Computed values

r2SCAN+rVV10 gives hafnium diselenide/platinum disulfide bilayer an interfacial binding energy (Eb) of 14.43 meV Å⁻², an interfacial distance of 3.373 angstrom and an interfacial dipole shift of -0.018 eV.
r2SCAN+rVV10 gives Pm-3m LaPd3(110) on Pbcn V2C(110) a work of interfacial separation of 4.39 J m⁻², a shortest interatomic distance across the interface of 2.46 angstrom and an interfacial contact potential of 0.41 eV.
r²SCAN gives a Zr2Pd contact on AlGaAs2(001) an interfacial energy γ of -0.29 J m⁻².
r²SCAN predicts that Zr3Hf on amorphous HfSiO4 (remark: a learned potential made the glass) has a workfunction of the detached gate metal of 3.336 eV and a work of separation W_sep without relaxation of 3.041 J m⁻².
r2SCAN+rVV10 gives tetragonal KGa3(112) covered by orthorhombic scandium monogermanide (010) a shortest interatomic distance across the interface of 2.55 angstrom and an interface dipole (ID) of -0.60 eV.
r2SCAN+rVV10 gives orthorhombic disilicon dinitride oxide (100) covered by tetragonal bismuth oxytelluride (112) a shortest interatomic distance across the interface of 2.15 angstrom.
HSE06 + spin-orbit coupling predicts that InAs0.5P0.125Sb0.375/In0.5625Al0.4375As0.1875Sb0.8125 on InP0.375Sb0.625(001) (remark: a layer has next to no gap) has an electron barrier from InAs0.5P0.125Sb0.375 into In0.5625Al0.4375As0.1875Sb0.8125 of 0.792 eV, a hole barrier from InAs0.5P0.125Sb0.375 into In0.5625Al0.4375As0.1875Sb0.8125 of 0.015 eV, a calculated bandgap of InAs0.5P0.125Sb0.375 of -0.005 eV and a calculated bandgap of In0.5625Al0.4375As0.1875Sb0.8125 of 0.803 eV.
r2SCAN+rVV10 gives cubic calcium oxide (100) covered by hexagonal tungsten carbide (11-20) a shortest interatomic distance across the interface of 2.04 angstrom and an interface dipole (ID) of 3.10 eV.
r2SCAN+rVV10 with HSE06 band edges predicts that Pnma TiSi(110) on Fddd Sc2S3(001) (remark: this method failed a lab check: a barrier's change between two metals on one substrate) has an electron barrier height of 0.39 eV and a hole barrier height of 1.54 eV.
r2SCAN+rVV10 gives ferroelectric orthorhombic zirconia(100) covered by 4H silicon carbide (11-20) a work of interfacial separation of 3.84 J m⁻², a shortest interatomic distance across the interface of 1.67 angstrom and an interface dipole (ID) of 0.84 eV.
r2SCAN+rVV10 with HSE06 band edges predicts that the cubic NbRuSb(110)/cubic beryllium selenide (110) interface has a hole barrier from NbRuSb into BeSe of 1.13 eV and an electron barrier from BeSe into NbRuSb of -1.22 eV.
r²SCAN gives a lanthanum disilicide contact on InGaAs2(110) an interfacial energy γ of -0.19 J m⁻².
r2SCAN+rVV10 gives I-42d CuAlS2(110) on I4/mmm BaO2(001) a work of interfacial separation of 0.70 J m⁻², a shortest interatomic distance across the interface of 1.68 angstrom and an interface dipole (ID) of 0.96 eV.
r2SCAN+rVV10 with HSE06 band edges predicts that orthorhombic nickel germanide (101) on trigonal SrZn2P2(0001) (remark: this method failed a lab check: a barrier's change between two metals on one substrate) has an electron barrier height of 0.54 eV and a hole barrier height of 0.90 eV.
r2SCAN+rVV10 predicts that cubic zirconium nitride (100) covered by tetragonal tellurium dioxide (101) (remark: this method missed its lab check) has an optical dielectric constant of the film along the surface normal of 5.25.
r2SCAN+rVV10 gives lithium oxide (111) (antifluorite structure) with a tantalum(110) overlayer (remark: this method failed a lab check: a work of adhesion's change between two substrates) a work of separation (WoS) of 0.54 J m⁻², a metal–substrate work of adhesion Wa (not exceeding 2σ_metal) of 0.54 J m⁻² and a contact angle of 144 degrees.